Calculated properties

* Ba3TiIr2O9 (P63/mmc, #194): DFT-r2SCAN Ir spin moment magnitude (with SOC) 0.31 μ_B
* KIr4O8 (I4/m, #87): DFT-r2SCAN Ir spin moment magnitude (with SOC) 0.17 μ_B
* CaIrF6 (C2/m, #12): r2SCAN+rVV10 Ir spin moment magnitude (with SOC) 0.03 μ_B
* RbTlFe2I8 (C2/m, #12): r2SCAN+U+rVV10 Fe spin moment magnitude (with SOC) 3.80 μ_B
* KIrF5 (C2/c, #15): DFT-r2SCAN Ir spin moment magnitude (with SOC) 0.37 μ_B
* Tl2IrBr2F4 (C2/m, #12): r2SCAN+rVV10 Ir spin moment magnitude (with SOC) 0.34 μ_B, net spin moment with SOC 0.66 μB per formula unit
* Ba7CaIr2O12 (R32, #155): DFT-r2SCAN Ir spin moment magnitude (with SOC) 0.12 μ_B, net spin moment with SOC 0.47 μB per formula unit
* Cs2IrBr6 (Fm-3m, #225): r2SCAN+rVV10 Ir spin moment magnitude (with SOC) 0.14 μ_B, net spin moment with SOC 0.26 μB per formula unit